Simulation summary

| Compound | System | Method | Remark | Core-level Rh 3d5/2 binding energy (from the Fermi level, calibrated to one measured line) [eV] | Core-level Rh 3d5/2 binding-energy shift (relative to the substrate's own line) [eV] | Initial-state part of the Rh 3d5/2 shift (relative to the substrate's own line) [eV] | Final-state (screening) part of the Rh 3d5/2 shift (relative to the substrate's own line) [eV] |
|---|---|---|---|---|---|---|---|
| clean Rh(111) | surface Rh atom (bonded to H and 9 Rh; level with the adsorbate-free surface's top heavy atom; one of 3 alike) beside the adsorbed product of the step OH* → O* + H* (earlier: OH is adsorbed alone), coverage 1.01 per nm² | r²SCAN ΔSCF on r²SCAN+rVV10 geometries | the product may have lower forms | 306.82 | -0.40 | -0.44 | 0.04 |